## rhombohedral Pd3C (R-3c, No. 167)
DFT (PBEsol) results
electronic density of states near the Fermi level (within about 0.4 eV): 0.415 states/eV per atom

## triclinic Li2Ga2S2TeSe (P1, No. 1)
HSE06 hybrid DFT results
volume: 23.1 Å³/atom

## monoclinic RbNaCuSb (P21/m, No. 11)
WC results
remark: doubtful: it includes the strain energy of another functional's geometry
formation energy: -0.28 eV/atom

## trigonal Ta2V2CN3 (P3m1, No. 156), H_i×, 32-atom host supercell, chemical potentials taken from the elemental phases
vdW-DF2 results
remark: doubtful: it includes the strain energy of another functional's geometry
formation energy E_f: 0.04 eV

## tetragonal AgTaO3 (P4/mbm, No. 127)
r2SCAN meta-GGA results
formation energy: -2.25 eV/atom

## rhombohedral Ca2MnI6 (R-3, No. 148), free-standing 2D crystal, 2 monolayers
PBEsol+DMFT results
calculated electronic band gap: 4.21 eV

## orthorhombic CdHg2Zn2Se5 (Imm2, No. 44)
HISS results
calculated min. direct gap: 1.165 eV

## hexagonal V4ZnC2S (P-6m2, No. 187), (11-20) face, slab thickness = 7.5 Å
HSE06 hybrid DFT results
work function: 3.98 eV

## Zr3Nb3Sn2Pb (P-62m)
r2SCAN meta-GGA results
formation energy: -0.19 eV/atom

## NaP, (001)-oriented slab, ~10 Å thick
TASK results
ionisation energy: 2.23 eV

## rhombohedral WSiC2 (R3m, No. 160), (11-20) face, slab thickness = 6.2 Å
r2SCAN meta-GGA results
E_surf: 2.06 J m⁻²

## tetragonal Ru2NiB2 (P4/mbm, No. 127), V_B×, 40-atom supercell
HSE06 hybrid DFT results
electronic density of states near the Fermi level (within about 0.4 eV): 0.447 states/eV per atom